With the study of adsorption in HSE06+D4 (starting from r2SCAN's structures), we obtain for a (112̄6) slab of mercury titanate (HgTiO₃) (R3̄c, No. 167) (slab: large) an adsorption energy of OH by HSE06+D4 of 1.66 eV.
With the study of adsorption in HSE06+D4 (starting from r2SCAN's structures), we obtain for SrCu₂O₄(100) (P4/mnc, No. 128) an adsorption energy of OH by HSE06+D4 of 2.24 eV.
With the study of adsorption in HSE06+D4 (starting from r2SCAN's structures), we obtain for Li₂BiSbO₆(001) (C2, No. 5) (slab: large) an adsorption energy of OH by HSE06+D4 of 2.45 eV.
Calculations on the (110) surface of NiGa2O4 (P4122) (slab: large) with the study of adsorption in HSE06+D4 (starting from r2SCAN's structures) yield an adsorption energy of OH by HSE06+D4 of 0.01 eV.
Calculations on perovskite calcium tin oxide(001) (slab: large) with the study of adsorption in HSE06+D4 (starting from r2SCAN's structures) yield an adsorption energy of OH by HSE06+D4 of 0.97 eV.
Calculations on AlCrTi₂Ta₂O₁₂(100) (Cmmm, No. 65) (slab: large) with the study of adsorption in HSE06+D4 (starting from r2SCAN's structures) yield an adsorption energy of OH by HSE06+D4 of 1.05 eV.
With the study of adsorption in HSE06+D4 (starting from r2SCAN's structures), we obtain for wadeite-type Rb₂TiSi₃O₉(101̄0) (slab: large) an adsorption energy of OH by HSE06+D4 of 1.40 eV.
Calculations on the (110) surface of CrAsO4 (Pnma) (slab: large) with the study of adsorption in HSE06+D4 (starting from r2SCAN's structures) yield an adsorption energy of OH by HSE06+D4 of 1.28 eV.
With the study of adsorption in HSE06+D4 (starting from r2SCAN's structures), we obtain for the (110) surface of Cu8PdO9 (C2/c) (slab: large) an adsorption energy of OH by HSE06+D4 of 0.49 eV.
Calculations on a (0001) slab of magnesium bismuthate (Bi₂MgO₆) (P3̄1m, No. 162) (slab: large) with the study of adsorption in HSE06+D4 (starting from r2SCAN's structures) (remark: at this coverage) yield an adsorption energy of OH by HSE06+D4 of 2.58 eV.
Calculations on NiHfW₃O₁₂(0001) (R3̄, No. 148) (slab: large) with the study of adsorption in HSE06+D4 (starting from r2SCAN's structures) yield an adsorption energy of OH by HSE06+D4 of 1.54 eV.
Calculations on the (0001) surface of ilmenite NiTiO3 (R-3) (slab: large) with the study of adsorption in HSE06+D4 (starting from r2SCAN's structures) yield an adsorption energy of OH by HSE06+D4 of 1.31 eV.
With the study of adsorption in HSE06+D4 (starting from r2SCAN's structures), we obtain for a (101̄0) slab of thallium(I) orthovanadate (Tl₃VO₄) (P6₃, No. 173) (slab: large) an adsorption energy of OH by HSE06+D4 of 1.76 eV.
With the study of adsorption in HSE06+D4 (starting from r2SCAN's structures), we obtain for a (011) slab of nickel(II) chromate (NiCrO₄) (Cmcm, No. 63) (slab: large) an adsorption energy of OH by HSE06+D4 of 1.70 eV.
Calculations on Gd₂GeO₅(100) (P2₁/c, No. 14) with the study of adsorption in HSE06+D4 (starting from r2SCAN's structures) yield an adsorption energy of OH by HSE06+D4 of 2.11 eV.
With the study of adsorption in HSE06+D4 (starting from r2SCAN's structures), we obtain for ε-bismuth trioxide(110) (Pccn, No. 56) (slab: large) an adsorption energy of OH by HSE06+D4 of 1.92 eV.